Calculated properties

OH⁻-induced splitting of Si(GeH₃)(SiH₃)(OH)-GeH₃ (SiGe model cluster) at its Si–Ge bond under aqueous conditions (microsolvated by 3 extra waters, 1 mol/L etchant, associative route) was studied in ωB97M-V/SMD//B3LYP-D4 (remark: this method missed its lab check; the change with temperature is unreliable; ωB97M-V's barriers for Ge and SiGe are far above those from measured etch rates), where its overall free-energy barrier ΔG‡ (80 °C, largest climb from the reactants or any earlier minimum) equals 59.8 kJ mol⁻¹ and its log10 of the per-bond transition state theory rate in s⁻¹ at 80 °C in 1 M etchant equals 4.0.
Within binary-encounter-Bethe (BEB) theory on Hartree-Fock orbitals with an ωB97M-V threshold, gaseous Ni(C2H4)(CO)3 (name: tricarbonyl(ethylene)nickel) (remark: not checked against measurements; its ionization threshold is unsure) is found to have a total electron impact ionisation cross-section at 10 eV of 0.210 Å² and a total electron impact ionisation cross-section at 12 eV of 0.564 Å².
Within rev-vdW-DF2//r2SCAN+rVV10, a neutral Te atom on Ge's site in hydrogen-terminated Ge(111) surface (lateral cell area of 1.25 nm²) (remark: r2SCAN+rVV10 missed its lab check) is found to have a segregation energy E(L1) − E(L8) of 0.85 eV, a segregation energy E(L4) − E(L8) of 0.03 eV and an E_seg(8→1) with the site's H desorbed as ½ H₂ (negative = favourable) of -1.61 eV.
Within HSE06 ΔSCF on r2SCAN geometries, an O atom (neighbours Ga at 1.82 Å (which has 4 O), Ga at 1.94 Å (4 O), Ga at 1.94 Å (5 O); H at 2.29 Å; 2.29 Å from the defect) at an O vacancy with one H 2.2 Å away (charge -1; as H on metal; the missing O was bonded to 2 Ga and 1 Zn; the metals nearest to the vacant site are Ga at 1.4 Å, Ga at 1.6 Å, Zn at 2.4 Å, Ga at 2.7 Å and Zn at 3.1 Å) in amorphous gallium-zinc oxide (5:1 Ga:Zn) (remark: not checked against measurements; a learned potential made the glass; metals trap two of the electrons; without the cell's charged background, about 0.2 eV higher per unit of positive charge) is found to have an O 1s core-level binding energy shift relative to the O average in the defect-free film of -0.70 eV.